First-principles data

2H-MoS2 (space group P63/mmc), S on Mo's site, in the growth that favours it most by r2SCAN+rVV10 with HSE06 band edges (remark: The perfect crystal gains by a distortion that a defect or a carrier set off in another calculation, so it is probably unstable at 0 K, and these numbers are for the undistorted form) => E_form (EF at midgap) 3.44 eV
La2MgNiO6 (lanthanum magnesium nickel oxide) (space group R-3, rhombohedral), chromium substitutional on nickel (Cr_Ni), in the growth that favours it most by r2SCAN with HSE06 band edges (remark: Its formation energy is below zero at every Fermi level, so either the crystal takes up this defect in bulk, or a competing phase that would limit it isn't listed) => E_form (EF at midgap) -0.25 eV
CuHgSeBr (space group Pmma), interstitial H, in the growth that favours it most by r2SCAN+rVV10 with HSE06 band edges => E_form (EF at midgap) 1.38 eV
Zn2SeS (space group R3m, rhombohedral), nitrogen substitutional on sulfur (N_S), in the growth that favours it most by r2SCAN with HSE06 band edges => E_form (EF at midgap) 1.52 eV
wurtzite-stannite HgCu2SiSe4, magnesium substitutional on copper (Mg_Cu), in the growth that favours it most by r2SCAN with HSE06 band edges => E_form (EF at midgap) 0.44 eV
ditin(II) oxide sulfate (space group P-421c, tetragonal), hydrogen interstitial defect (H_i), in the growth that favours it most by r2SCAN with HSE06 band edges => E_form (EF at midgap) 1.72 eV
BaZn2O3 (barium zinc oxide) (space group Immm, orthorhombic), lithium substitutional on zinc (Li_Zn), in the growth that favours it most by r2SCAN with HSE06 band edges (remark: further charges may be stable) => E_form (EF at midgap) -0.26 eV
Be2GeSiAs4 (space group I-4), Be vacancy, site 2a at 0 0 0, in the growth that favours it most by r2SCAN with HSE06 band edges (remark: further charges may be stable) => E_form (EF at midgap) 1.74 eV